DFT results

With Buckingham (force field), we obtain for titanium dioxide-II(100) surface [Pbcn] (9.0-Å-thick slab) a surface energy σ of 2.42 J m-2. When TiO2 (rutile, P42/mnm) is measured, the mean surface energy is 2.2 J/m² (anhydrous surface). Calculations on Cu$_{2}$GaAl$_{2}$(11$\bar{2}$0) surface [P3m1] (6.2-Å-thick slab) with PET-OMat-S (machine-learned potential) yield a surface energy σ of 0.91 J m-2. Calculations on NiFe(010) surface [Cmmm] (21.5-Å-thick slab) with PET-OMat-S (machine-learned potential) yield a surface energy σ of 2.37 J m-2. Calculations on zinc blende ZnSe(110) surface (10.0-Å-thick slab) with PET-OMat-S (machine-learned potential) yield a surface energy σ of 0.31 J m-2. In the lab, it shows a surface energy of 0.6 J/m² ((110) face, fracture energy, fracture experiments). With DFT (LDA), we obtain for ordered Si$_{1.5}$Ge$_{0.5}$C(100) surface [I$\bar{4}$m2] (8.2-Å-thick slab) (remark: doubtful: it includes the strain energy of another functional's geometry) a surface energy σ of 1.55 J m-2. With AM05, we obtain for wurtzite zinc telluride(11$\bar{2}$0) surface [P6$_{3}$mc] (8.6-Å-thick slab) a surface energy σ of 0.26 J m-2. As measured, ZnTe (F-43m) has a surface energy of 0.56 J/m² ((110) face, fracture energy, fracture experiments). Calculations on the (110) surface of hawleyite (cadmium sulfide) (10.5-Å-thick slab) with SCAN (remark: doubtful: it includes the strain energy of another functional's geometry) yield a surface energy σ of 0.47 J m-2. Calculations on the (010) surface of TaNbP2 [Imm2] (5.0 Å film) with r2SCAN+SOC (remark: doubtful: it includes the strain energy of another functional's geometry) yield a surface energy σ of 2.88 J m-2. Calculations on FeSi-type ruthenium monosilicide(001) surface [P2$_{1}$3] (4.7-Å-thick slab) with PET-MAD-S 1.6+D3(BJ) (machine-learned potential) yield a surface energy σ of 2.65 J m-2. Calculations on the (11$\bar{2}$0) surface of cesium dichloroiodide (CsICl$_{2}$) [R$\bar{3}$m] (12.0-Å-thick slab) with PBE+D3(BJ) (remark: doubtful: it includes the strain energy of another functional's geometry) yield a surface energy σ of 0.17 J m-2. Calculations on ordered Sc$_{0.5}$In$_{0.5}$N(11$\bar{2}$0) surface [R$\bar{3}$m] (8.1-Å-thick slab) with MACE-MPA-0 (machine-learned potential) yield a surface energy σ of 1.67 J m-2. With PET-OMat-S (machine-learned potential), we obtain for the (110) surface of divanadium nitride (V$_{2}$N) [I4$_{1}$/amd] (5.6-Å-thick slab) a surface energy σ of 2.68 J m-2. Calculations on rock salt zirconium nitride(110) surface [Fm$\bar{3}$m] (9.6-Å-thick slab) with AM05 (remark: doubtful: it includes the strain energy of another functional's geometry) yield a surface energy σ of 2.85 J m-2. Calculations on HgGaAlO$_{4}$(11$\bar{2}$0) surface [R3m] (6.3-Å-thick slab) with DFT-PBEsol yield a surface energy σ of 0.57 J m-2. With DFT-PBE, we obtain for NaMnP(100) surface [P4/nmm] (7.4-Å-thick slab) (remark: doubtful: it includes the strain energy of another functional's geometry) a surface energy σ of 0.95 J m-2. With DFT-PBEsol, we obtain for MgCdZn$_{2}$S$_{4}$(11$\bar{2}$0) surface [P3m1] (3.9-Å-thick slab) a surface energy σ of 0.40 J m-2. With PET-OMat-S (machine-learned potential), we obtain for the (110) surface of Fe2CoNi [Pmmm] (4.1 Å film) a surface energy σ of 2.05 J m-2. With EAM (force field), we obtain for the (110) surface of W5Re2 [C2/m] (8.6 Å film) a surface energy σ of 2.63 J m-2. With PET-MAD-S 1.6 (machine-learned potential), we obtain for theta-alumina(001) surface (10.9-Å-thick slab) a surface energy σ of 1.71 J m-2. Experiment gives Al2O3 (phase not stated) a mean surface energy of 0.905 J/m² (polycrystal). With PET-OMat-S (machine-learned potential), we obtain for monoclinic zirconia(001) surface (7.8-Å-thick slab) a surface energy σ of 1.16 J m-2. Measurements on ZrO2 (monoclinic, P21/c) find a mean surface energy of 3.4 J/m² (surface enthalpy, anhydrous surface, averaged over facets, calorimetry on nanoparticles). Calculations on the (001) surface of titanium aluminide (TiAl) [C2/m] (13.0-Å-thick slab) with DFT (LDA) (remark: doubtful: it includes the strain energy of another functional's geometry) yield a surface energy σ of 2.48 J m-2. Calculations on the (100) surface of niobium diarsenide (NbAs$_{2}$) [C2/m] (8.1-Å-thick slab) with DFT-PBEsol yield a surface energy σ of 1.62 J m-2. With MACE-MPA-0 (machine-learned potential), we obtain for CoAgAl$_{2}$(110) surface [P4mm] (9.0-Å-thick slab) a surface energy σ of 1.01 J m-2. With DFT-PBE, we obtain for Zr$_{2}$TiN$_{3}$(10$\bar{1}$0) surface [P$\bar{3}$m1] (8.2-Å-thick slab) (remark: doubtful: it includes the strain energy of another functional's geometry) a surface energy σ of 2.63 J m-2.